Simulation summary

clean (110) facet of Mo, reaction MoO2Cl2 → MoO2Cl* + Cl* at a full inhibitor layer of ethanol (bound by EtOH → C2H5O* + ½ H2; 5.9 per nm²), less one molecule per cell,, in-plane cell area 1.54 nm²; optB88-vdW//r2SCAN+rVV10 (remark: not checked against measurements; the reference layer relaxed to a lower form); reaction energy with the products still adsorbed, referenced to the separated reactants -3.91 eV
reaction Ru(cymene)(chd)* → Ru(chd)* + cymene* on Ru(0001), chd: 1,3-cyclohexadiene, cymene: p-cymene; rev-vdW-DF2 (remark: this method puts whole depositions too far uphill); ΔEr (each adsorbed species calculated separately) -2.61 eV
SiO2 glass, reaction Si-O + HF → Si-F + H-O of one molecule with one Si-O bond, lowest of all such bonds tested; r2SCAN on r2SCAN+rVV10 geometries (remark: the same calculation in r2SCAN+rVV10 missed its lab check on reaction energies; a learned potential made the glass); ΔEr with respect to the isolated gas molecule and the empty glass host (exothermic if < 0) -1.06 eV
dissociation of adsorbed CH2NH into adsorbed CHNH and H on Rh(111); optB88-vdW//rev-vdW-DF2 (remark: not checked against measurements); ΔEr (each adsorbed species calculated separately) -0.15 eV